r²SCAN gives ordered CsSnCl₁.₅Br₁.₅ (#25) an E_form of -1.55 eV per atom. PBEsol predicts that Li₃Al₂Bi₂ (#12) (-1% biaxial strain parallel to (010)) has a unit-cell parameter a of 16.50 angstrom, a unit-cell parameter b of 4.548 angstrom, a length of lattice vector c of 4.319 angstrom, a density ρ of 5.189 g cm⁻³, a mean nearest-neighbour distance of 2.796 angstrom and a shortest Bi–X distance (X in the first shell) of 2.762 angstrom. GW (G₀W₀@PBE) gives SnSi₅ (#156) (+1% biaxial strain parallel to (0001)) a theoretical lowest direct band-gap energy E_dir of 0.808 eV. HSE06@PBE gives a freestanding sheet of plumbous oxide (PbO) (in-plane uniaxial ε = +1.5%, ⊥ shortest lattice translation) a theoretical energy gap of 3.54 eV. PBE predicts that ordered Ta₀.₂₅Nb₀.₇₅Sb (#25) has a density ρ of 9.162 g cm⁻³, a mean nearest-neighbour distance of 2.805 angstrom, a unit-cell parameter a of 3.731 angstrom, a unit-cell parameter b of 3.753 angstrom, a length of lattice vector c of 12.26 angstrom and a Sb-site bond length averaged over the 6 nearest neighbours of 2.815 angstrom. PBEsol gives ordered TiGa₀.₂₅Al₀.₇₅ (#65) an E_form of -0.44 eV per atom. LDA predicts that a freestanding sheet of Ge₂PBr (uniaxial Δa/a0 = +2.4% at fixed transverse dimensions, with a the shortest lattice vector) has an ionization potential of 5.76 eV. PBEsol predicts that Fe6AgSn4 (R-3m) has a magnetic moment of 1.13 μ_B/atom. SevenNet-l3i5 (machine-learned potential) gives ordered CsPbCl₀.₅Br₂.₅ (#42) an incompressibility of 17 GPa. PBEsol predicts that ordered InP₀.₈As₀.₂ (#160) has a unit-cell parameter a of 4.183 angstrom, a length of lattice vector c of 51.24 angstrom, a density ρ of 4.958 g cm⁻³ and a mean nearest-neighbour distance of 2.551 angstrom. CHGNet 0.3.0 (machine-learned potential) predicts that ordered Ga₀.₅Al₀.₅N (#8) has a volume per atom of 11.1 Å^3/atom. LDA (VWN) predicts that Ta₂PtCu (#123) has a N(E) within ~0.2 eV of EF of 0.925 states/eV per atom. PBEsol gives a sheet of In4AlGaTe6 a mean nearest-neighbour distance of 2.695 angstrom, a thickness between the outermost atoms of 5.595 angstrom, a unit-cell parameter a of 4.198 angstrom, a unit-cell parameter b of 21.84 angstrom and a Te-site bond length averaged over the 3 nearest neighbours of 2.783 angstrom. PBEsol gives ScBa₂TaO₆ (#47) (in the ScPb₂TaO₆ lattice) (remark: doubtful) a reciprocal of the direction-averaged inverse hole effective mass of 0.700 m_0. rSCAN predicts that GaAlAsBi (#25) has a theoretical energy gap of 0.00 eV. PET-OMat-S (machine-learned potential) gives WCrAl₈ (#12) (remark: without LO-TO splitting) a top zone-centre optical mode of 372 1/cm.